DFT results

bare α-Al2O3(0001), F atom (in F5Mo; bonded to Mo; one of 2 alike) of the adsorbed product of the step MoF6 → MoF5* + F*, coverage 0.73 per nm² by PBEsol ΔSCF on r2SCAN+rVV10 geometries (remark: its lab check passed, but had no case like this; the product may have lower forms; less sure, as electrons probably drifted into a level that the hole pulls down) => F 1s XPS binding energy referred to the vacuum level of the surface before adsorption and calibrated to a single measured peak 689.63 eV
(101)-oriented α-cristobalite SiO2 with a single-silanol surface concentration of 4.9 × 10¹⁴ cm⁻², F atom (bonded to Si of the surface) of reacted PF5 (split into F4HOP (with OH from the slab, with no bond to the surface) and F (on Si)), adsorbed at an areal density of 0.61/nm² by PBEsol ΔSCF on r2SCAN+rVV10 geometries (remark: its lab check passed, but had no case like this; other products may be lower) => F 1s XPS binding energy referred to the vacuum level of the surface before adsorption and calibrated to a single measured peak 692.34 eV
fluorinated monoclinic HfO2(-111) with a surface F density of 18.3 × 10¹⁴ cm⁻², surface F atom (bonded to 2 Hf; 1.1 Å below the adsorbate-free surface's top heavy atom; one of 2 alike) beside intact adsorbed aniline, adsorbed at an areal density of 0.76/nm² by PBEsol ΔSCF on r2SCAN+rVV10 geometries (remark: its lab check passed, but had no case like this; the surface is metastable, as it has a lower form; a bond of the surface opens) => F 1s XPS binding energy referred to the vacuum level of the surface before adsorption and calibrated to a single measured peak 692.77 eV
Si(100)-(2×1), with one Cl on each dimer atom, F atom (in C2HF3O2; bonded to C; one of 3 alike) of reacted CF3COOH (inserted into a surface Si-Si bond), coverage 0.85 per nm² by r2SCAN ΔSCF on r2SCAN+rVV10 geometries (remark: other products may be lower) => F 1s XPS binding energy referred to the vacuum level of the surface before adsorption and calibrated to a single measured peak 693.14 eV
Ru(0001), with a quarter layer of O in hcp hollows (2×2), F atom (in F3S, which has no bond to the surface; bonded to S; one of 3 alike) of reacted SF6 (split into F3S (with no bond to the surface) and 3 × F (on Ru)), coverage 0.99 per nm² by RPBE ΔSCF on r2SCAN+rVV10 geometries (remark: its lab check passed, but had no case like this; other products may be lower; a charge-transfer final state, so the main line may lie higher) => binding energy Eb of the fluorine 1s level with respect to the Fermi energy after calibration to one experimental line 686.91 eV